Simulation summary

- RbCrCl3 (C2/c): DFT-HSE06 theoretical band gap 3.23 eV